DFT results

[RPBE on rescaled rev-vdW-DF2 geometries] substitutional Ta on one Si site 2.7 Å below the Si-terminated IrSi(011) surface, axes b < a < c (remark: the same calculation in rev-vdW-DF2 missed its lab check on pure metals; a whole plane shifted sideways, so it may depend on the slab's size): formation energy of substitutional Ta on the Si site (referenced to the elemental solids) = 0.52 eV
[r2SCAN+rVV10 on rescaled rev-vdW-DF2 geometries] substitutional F on one Si site 1.5 Å below the Si-terminated CoSi₂(111) surface (remark: the same calculation in rev-vdW-DF2 missed its lab check on pure metals; the thin clean slab is slightly more stable with its upper planes slid; metastable, as the impurity lies over 1 eV lower away from the site): F-for-Si substitutional energy with μ(F) = E(HF, gas) − ½E(H₂, gas) and μ(Si) = E(solid Si) per atom = 3.28 eV, segregation energy ΔE_seg referenced to a like site 6.1 Å beneath the surface (negative values favour this site) = 0.15 eV
[rev-vdW-DF2] Ge substituting for one Si atom in the topmost atomic layer of Si-terminated C54 TiSi₂(111), axes a < b < c (remark: this method missed its lab check on pure metals; the clean surface is partly reconstructed): formation energy of substitutional Ge on the Si site (referenced to the elemental solids) = -0.27 eV, segregation energy ΔE_seg referenced to a like site 4.4 Å beneath the surface (negative values favour this site) = -0.56 eV
[RPBE on rescaled rev-vdW-DF2 geometries] Mo in place of one Rh atom 5.2 Å below the Rh(110) surface (remark: the same calculation in rev-vdW-DF2 missed its lab check on pure metals): formation energy of substitutional Mo on the Rh site (referenced to the elemental solids) = -0.98 eV
[BEEF-vdW on rescaled rev-vdW-DF2 geometries] substitutional Al on one Si site 4.6 Å below the Si-terminated NiSi₂(111) surface (remark: the same calculation in rev-vdW-DF2 missed its lab check on pure metals): formation energy of substitutional Al on the Si site (referenced to the elemental solids) = -0.78 eV
[rev-vdW-DF2] substitutional Hf on one Si site 0.4 Å below the Si-terminated NbSi₂(101̄2) surface (remark: this method missed its lab check on pure metals): formation energy of substitutional Hf on the Si site (referenced to the elemental solids) = 0.93 eV, segregation energy ΔE_seg referenced to a like site 4.1 Å beneath the surface (negative values favour this site) = -0.52 eV
[RPBE on rescaled rev-vdW-DF2 geometries] B in place of one Mo atom 2.4 Å below the Si-terminated hexagonal MoSi2(10-11) surface, B relaxes off the site (remark: the same calculation in rev-vdW-DF2 missed its lab check on pure metals; metastable, as the impurity lies lower away from the site): formation energy of substitutional B at the Mo site relative to BH₃(g) − 3/2 H₂(g) and Mo(s) = 2.98 eV
[BEEF-vdW on rescaled rev-vdW-DF2 geometries] substitutional Cl on one Al site 2.8 Å below the Al-terminated RuAl(100) surface (remark: the same calculation in rev-vdW-DF2 missed its lab check on pure metals): Cl-for-Al substitutional energy with μ(Cl) = E(HCl, gas) − ½E(H₂, gas) and μ(Al) = E(solid Al) per atom = 4.87 eV, segregation energy ΔE_seg referenced to a like site 5.8 Å beneath the surface (negative values favour this site) = -0.29 eV